Calculated properties

Formula	System	Functional	Remark	Highest filled level relative to the polar Pca21 film's (aligned at the anions) [eV]	Lowest empty level relative to the polar Pca21 film's (aligned at the anions) [eV]
tetragonal ZrO$_{2}$:La,Ta (P42/nmc, 6.25% La and 6.25% Ta relative to all cations)	clamped to the polar phase's (001) plane at +2% biaxial strain, in its own lowest orientation, one quasi-random Zr28La2Ta2O64 cell	HSE06 on r2SCAN+rVV10 geometries	not checked against measurements; the tetragonal cell is distorted, and is tetragonal only on average	-0.07	0.20
Pca2₁ HfO$_{2}$ with 12.5% Sc on cation sites, compensated by vacancies on 3.12% of O sites	clamped to the polar phase's (111) plane at 0% biaxial strain, in its own lowest orientation, one quasi-random Hf28Sc4O62 cell	HSE06 on r2SCAN+rVV10 geometries	not checked against measurements	0.00	0.00
magnesium-doped tetragonal Hf$_{0.5}$Zr$_{0.5}$O$_{2}$ (space group P42/nmc) with Mg on 6.25% of its cation sites and compensating vacancies on 3.12% of its O sites	clamped to the polar phase's (111) plane at -2% biaxial strain, in its own lowest orientation, one quasi-random Hf15Zr15Mg2O62 cell	HSE06 on r2SCAN+rVV10 geometries	not checked against measurements; the tetragonal cell is distorted, and is tetragonal only on average	-0.17	0.16
titanium-doped Hf$_{0.5}$Zr$_{0.5}$O$_{2}$, monoclinic P21/c polymorph, 12.5% cation-site doping	clamped to the polar phase's (111) plane at -2% biaxial strain, in its own lowest orientation, one quasi-random Hf14Zr14Ti4O64 cell	HSE06 on r2SCAN+rVV10 geometries	not checked against measurements; the monoclinic phase is strongly distorted	-0.17	0.00
antipolar Pbca-HfO$_{2}$ with 6.25% of the host cations replaced by scandium and 1.56% of the oxygen sites left vacant to compensate	clamped to the polar phase's (001) plane at +1% biaxial strain, in its own lowest orientation, one quasi-random Hf30Sc2O63 cell	HSE06 on r2SCAN+rVV10 geometries	not checked against measurements	-0.11	0.00
substoichiometric antipolar Pbca ZrO$_{2}$ missing 3.12% of its oxygen atoms, with the vacancies uncompensated	clamped to the polar phase's (001) plane at 0% biaxial strain, in its own lowest orientation, Zr32O62 cell	HSE06 on r2SCAN+rVV10 geometries	not checked against measurements	0.14	-0.16